Calculated properties

* amorphous InGaZnO4 with a low mass density of 4.75 g cm⁻³, O atom (neighbours In at 2.09 Å (which has 4 O), In at 2.13 Å (4 O), Zn at 2.15 Å (4 O), Zn at 2.16 Å (4 O); 2.55 Å from the defect) at an O vacancy (charge +1; the missing O was bonded to 2 In and 1 Ga; nearest metals Ga at 1.7 Å, In at 2.0 Å, In at 2.3 Å, Ga at 3.3 Å and Zn at 3.8 Å): HSE06 on r2SCAN geometries (remark: not checked against measurements; a learned potential made the glass; this form is never the stable one in HSE06) A_iso(¹⁷O) -49.7 MHz, smallest-magnitude principal component of the oxygen-17 hyperfine interaction -36.9 MHz, intermediate-magnitude principal component of the oxygen-17 hyperfine interaction -37.5 MHz, ¹⁷O hyperfine coupling Azz (largest-magnitude principal value) -74.7 MHz